Calculated properties

With DFT-PBEsol, we obtain for Ga2Co5Fe (No. 139) an average phonon-limited current spin polarization of 91 %, a maximum spin polarization of the phonon-limited current over all directions of 95 %, an absolute value of the average spin polarisation of the phonon-limited current of 91 % and an intrinsic (phonon-limited) resistivity along the easy transport direction at 300 K of 8.31 uOhm cm.